Simulation summary

Ca₂InAlO₅ in #36 was studied in r2SCAN + SOC, where its r2SCAN gap with the coupling equals 3.74 eV. BaNiRhZn in R3m was studied in r2SCAN, where its electrons per atom (filled shells, Ba 5p) equals 6.0, its band centre from the Fermi level (filled shells, Ba 5p) equals -13.86 eV, its electrons per atom (filled shells, Ni 3d) equals 9.0, its band centre from the Fermi level (filled shells, Ni 3d) equals -1.65 eV, its electrons per atom (filled shells, Rh 4d) equals 8.8 and its band centre from the Fermi level (filled shells, Rh 4d) equals -2.30 eV. Within r2SCAN+rVV10, RbMnSb in #129 is found to have a bulk modulus of 25 GPa. Rb₂HgTe₂ in #72 was studied in HSE06, where its theoretical least direct gap equals 2.19 eV, its theoretical band gap with spin-orbit coupling equals 1.82 eV and its theoretical least direct gap with spin-orbit coupling equals 1.94 eV. Within r2SCAN+rVV10 shifted to the HSE06 gap, CdZn₂Te₃ in #9 is found to have a theoretical onset above band gap of 0.04 eV, an onset of direct absorption at 10 per μm of 3.12 eV, a direct absorption at 589 nm of 1.7 per μm and an efficiency of an ideal solar cell 0.5 μm thick by direct absorption of 20.7 %. NiBiAs in #14 was studied in HSE06, where its theoretical band gap with spin-orbit coupling equals 0.00 eV. Within r2SCAN, Ra₃SrCa₂W₂O₁₂ in #146 is found to have an electrons per atom (filled shells, W 5d) of 3.1, a band centre from the valence band top (filled shells, W 5d) of -3.75 eV, an electrons per atom (filled shells, O 2p) of 5.1 and a band centre from the valence band top (filled shells, O 2p) of -1.73 eV. Within r2SCAN, V₂MoRh in #123 is found to have an interband ε2 (3 eV) of 26 and an interband ε2 (5 eV) of 11. Within r2SCAN, Sr₃Si₂B₆O₁₆ in #2 is found to have a field gradient Vzz (Si) of 1.36 ×10²¹ V/m² and a field gradient's asymmetry (Si) of 0.75. SrMgAgAu₂ in #119 was studied in r2SCAN, where its interband ε2 (3 eV) equals 4.1 and its interband ε2 (5 eV) equals 4.1. CsS2O4 in P21/c was studied in r2SCAN, where its mean electron effective mass equals 17.00 electron masses. Within r2SCAN + SOC, C₈H₁₈F₆O₆P₂S₂ in #166 is found to have a valence spin splitting of 0.00 meV, a valence spin splitting coefficient α of 0.00 eV Å, a conduction spin splitting of 0.00 meV and a conduction spin splitting coefficient α of 0.00 eV Å.